First-principles data

When a neutral copper vacancy (V_Cu) (site 3 of 5) in Cu5Ni (space group Amm2) (36-atom cell, Ni-rich) is calculated with hybrid DFT (HSE06) (remark: doubtful: it includes the strain energy of another functional's geometry), the formation energy is 0.93 eV.
We ran SCAN+rVV10 on a neutral ruthenium vacancy (V_Ru) (next to 2 Ir and 10 Ru) in IrRu5 (space group P-62m) (36-atom cell, Ir-rich) (remark: doubtful: it includes the strain energy of another functional's geometry) and found that its formation energy is 2.83 eV.
When the (110) surface plane of GaPdY2 (space group Fm-3m) (7.4 Å film) is calculated with DFT (PBEsol), the density of states within about 0.2 eV of the Fermi level is 0.787 states/eV per atom.
We ran hybrid DFT (HSE06) on the (11-20) surface plane of NbTa2HfC4 (space group R3m) (7.9 Å film) (remark: doubtful: it includes the strain energy of another functional's geometry) and found that its surface energy is 3.60 J/m².
We ran N12 on the (100) surface plane of CdBe4Te5 (space group I-4m2) (8.1 Å film) and found that its ionization potential is 4.61 eV.
When As substituting for Se (site 2 of 5) in Cd5ZnSe5Te (space group P1) (1 in 10) is calculated with hybrid DFT (HSE06) (remark: doubtful: it includes the strain energy of another functional's geometry), the substitution energy is 2.39 eV.
When the (11-20) surface plane of InSc2Se (space group R-3m) (3.6 Å film) is calculated with mBEEF, the density of states within about 0.2 eV of the Fermi level is 0.879 states/eV per atom.
We ran hybrid DFT (HSE06) on the (110) surface plane of Pt4CoFe3 (space group P4/mmm) (5.7 Å film) (remark: doubtful: it includes the strain energy of another functional's geometry) and found that its surface energy is 1.97 J/m².
When ordered ScSe0.8S0.2 (space group I4/m) is calculated with r2SCAN+rVV10 (remark: doubtful: the average over energy may be far from the value at the Fermi level itself, and can even change the other way), the density of states within about 0.4 eV of the Fermi level is 0.479 states/eV per atom.
We ran r2SCAN+D3(BJ) on a sheet of Ga5InSe2S4 (space group Cm) (1 layer) and found that its calculated smallest direct gap is 2.636 eV.
When the (10-10) surface plane of RhScAs (space group P-62m) (22.7 Å film) is calculated with HSE03 (remark: doubtful: it includes the strain energy of another functional's geometry), the surface energy is 1.65 J/m².
We ran hybrid DFT (HSE06) on AgRbO2 (space group Pmmm) and found that its calculated widest gap near the Fermi level is 2.408 eV and its calculated gap between filled and empty levels is 2.408 eV.
We ran DFT (PBEsol) on a neutral aluminum vacancy (V_Al) (site 2 of 5) in Al5In2As6Sb (space group Cm) (42-atom cell) and found that its calculated widest gap near the Fermi level is 0.771 eV and its calculated gap between filled and empty levels is 0.000 eV.
When the (010) surface of Cs2OsO2F4 (space group C2/m) (9.5 Å film) is calculated with SevenNet-0 (machine-learned potential), the surface energy is 0.30 J/m².
We ran DFT (r2SCAN) on neutral antisite silicon on the germanium sublattice (Si_Ge) in La5GeSi2 (space group Fmmm) (32-atom cell) and found that its density of states within about 0.4 eV of the Fermi level is 0.858 states/eV per atom.
We ran DFT (PBEsol) on a neutral phosphorus vacancy (V_P) in ordered CsMg0.5Cd0.5P (space group P-4m2) (24-atom cell) (remark: doubtful) and found that its net spin moment of the cell is 0.473 μB and its largest spin moment on one atom is 0.047 μB.